DFT results

Within r2SCAN molecular dynamics, the recoil ejection of SiF from the surface of Si(111), with one Cl on each top Si atom, then modified (Cl replaced by F: 7.8 per nm²) (kick along the outward normal to the group SiF as a whole, which has 3 Si-Si bonds to the surface and whose Si lies 1.61 Å below the highest atom, 1.15 nm² cell at 0 K) (remark: this method missed its lab check on differences between elements' cohesive energies; the threshold for a recoil of one of its atoms alone could be quite different) is found to have a recoil energy at the ejection threshold of 7.30 eV and a threshold recoil energy normalized to the frozen-atom removal energy of 1.20.
Within r2SCAN molecular dynamics, the recoil ejection of Ag from the surface of clean (111)-oriented silver surface (kick along the outward normal to the Ag atom, which has 9 Ag-Ag bonds to the surface and is outermost, 0.86 nm² cell at 0 K) (remark: this method missed its lab check on differences between elements' cohesive energies) is found to have a recoil energy at the ejection threshold of 3.68 eV and a threshold recoil energy normalized to the frozen-atom removal energy of 1.06.
Within r2SCAN molecular dynamics, the recoil ejection of NH2 from the surface of NH2/NH-terminated amorphous Si3N4 after structural rearrangement (NH2 recoiling as a unit along the outward normal, bound to the surface by 1 N–Si bond, its N initially 0.75 Å below the uppermost atom, 1.16 nm² supercell at 0 K) (remark: not checked against measurements; a learned potential made the glass; the threshold for a recoil of one of its atoms alone could be quite different) is found to have a recoil energy at the ejection threshold of 5.91 eV and a threshold recoil energy normalized to the frozen-atom removal energy of 1.19.
The recoil ejection of SiF2 from the surface of α-quartz SiO2(0001) with 9.7 geminal silanols per nm², then modified (OH replaced by F: 6.3 per nm²) (kick along the outward normal to the group SiF2 as a whole, which has 2 Si-O bonds to the surface and whose Si lies 1.28 Å below the highest atom, 1.44 nm² cell at 0 K) was studied in r2SCAN molecular dynamics (remark: not checked against measurements; may be off, as the trajectory didn't conserve energy well; the threshold for a recoil of one of its atoms alone could be quite different), where its threshold recoil energy (at which the Si leaves as SiF2O) equals 17.3 eV.
The recoil ejection of SiF3 from the surface of Si0.5Ge0.5(100)-(2×1), with one H on each dimer atom, then modified (added HF: 3.3 per nm²) (kick along the outward normal to the group SiF3 as a whole, which has 1 Si-Ge bond to the surface and whose Si lies 1.40 Å below the highest atom, 1.22 nm² cell at 0 K) was studied in r2SCAN molecular dynamics (remark: not checked against measurements; the threshold for a recoil of one of its atoms alone could be quite different), where its recoil energy at the ejection threshold equals 4.40 eV and its threshold recoil energy normalized to the frozen-atom removal energy equals 1.46.
The recoil ejection of Cu from the surface of clean (111)-oriented copper surface (kick along the outward normal to the Cu atom, which has 9 Cu-Cu bonds to the surface and is outermost, 0.66 nm² cell at 0 K) was studied in r2SCAN molecular dynamics (remark: this method missed its lab check on differences between elements' cohesive energies; may be off, as the trajectory didn't conserve energy well), where its recoil energy at the ejection threshold equals 5.03 eV and its threshold recoil energy normalized to the frozen-atom removal energy equals 1.07.
The recoil ejection of S from the surface of bare zinc-blende ZnS(110) (1.22 nm² slab at 0 K, S launched along the outward normal from 0.01 Å below the top atom, 3 bonds to substrate Zn) was studied in r2SCAN molecular dynamics (remark: not checked against measurements), where its recoil energy at the ejection threshold equals 7.62 eV and its threshold recoil energy normalized to the frozen-atom removal energy equals 1.13.
The recoil ejection of F from the surface of initially bare TiN(100), then modified (added F: 11.2 per nm²) (kick along the outward normal to the F atom, which has 1 F-Ti bond to the surface and is outermost, 0.71 nm² cell at 0 K) was studied in r2SCAN molecular dynamics (remark: not checked against measurements), where its recoil energy at the ejection threshold equals 6.28 eV and its threshold recoil energy normalized to the frozen-atom removal energy equals 1.13.
The recoil ejection of N from the surface of uncovered AlN(10-10) substrate (kick 25° from the outward normal at a random open azimuth to the N atom, which has 3 N-Al bonds to the surface and is outermost, 0.93 nm² cell at 0 K) was studied in r2SCAN molecular dynamics (remark: not checked against measurements), where its recoil energy at the ejection threshold equals 10.0 eV and its threshold recoil energy normalized to the frozen-atom removal energy equals 1.12.
The recoil ejection of Al from the surface of clean (111)-oriented aluminum surface (kick 50° from the outward normal at a random open azimuth to the Al atom, which has 9 Al-Al bonds to the surface and is outermost, 0.83 nm² cell at 0 K) was studied in r2SCAN molecular dynamics (remark: this method missed its lab check on differences between elements' cohesive energies; it probably has to squeeze past another atom), where its recoil energy at the ejection threshold equals 6.39 eV and its threshold recoil energy normalized to the frozen-atom removal energy equals 1.52.
The recoil ejection of Mg from the surface of uncovered MgO(100) substrate (1.41 nm² slab at 0 K, Mg launched along the outward normal from 0.04 Å below the top atom, 5 bonds to substrate O) was studied in r2SCAN molecular dynamics (remark: not checked against measurements), where its recoil energy at the ejection threshold equals 12.3 eV and its threshold recoil energy normalized to the frozen-atom removal energy equals 1.10.
The recoil ejection of Cl from the surface of chlorinated monoclinic HfO2(-111), with 2.3 terminal Cl and 6.9 bridging Cl per nm² (kick along the outward normal to the Cl atom, which has 1 Cl-Hf bond to the surface and is outermost, 1.31 nm² cell at 0 K) was studied in r2SCAN molecular dynamics (remark: not checked against measurements; the fragment may still share charge with the slab where its flight was stopped), where its recoil energy at the ejection threshold equals 5.18 eV and its threshold recoil energy normalized to the frozen-atom removal energy equals 0.98.
The recoil ejection of SH from the surface of Ge(100)-(2×1), with one SH and one H on each dimer, and every SH on the same side of the row (SH recoiling as a unit along the outward normal, bound to the surface by 1 S–Ge bond, its S initially 0.23 Å below the uppermost atom, 1.28 nm² supercell at 0 K) was studied in r2SCAN molecular dynamics (remark: this method missed its lab check on differences between elements' cohesive energies), where its recoil energy at the ejection threshold equals 3.24 eV and its threshold recoil energy normalized to the frozen-atom removal energy equals 1.09.
The recoil ejection of Cl from the surface of initially bare W(110), then modified (added Cl: 1.2 per nm²) (kick along the outward normal to the Cl atom, which has 3 Cl-W bonds to the surface and is outermost, 0.85 nm² cell at 0 K) was studied in r2SCAN molecular dynamics (remark: this method missed its lab check on differences between elements' cohesive energies), where its recoil energy at the ejection threshold equals 4.32 eV and its threshold recoil energy normalized to the frozen-atom removal energy equals 1.01.